Calculated properties

LDA predicts that In2BiAs (space group P-4m2) (on the lattice of In2BiSb) has a theoretical band gap of 0.00 eV.
r2SCAN+rVV10 gives C₆H₄BrNO₃ (space group P2₁/c) (at 3 GPa) a theoretical band gap of 1.41 eV.
rev-vdW-DF2 predicts that 1T-MoS₂ (space group P3̄m1) has a theoretical band gap of 0.00 eV.
SCAN predicts that ScZnGa (space group P6̄2m) has a theoretical band gap of 0.00 eV.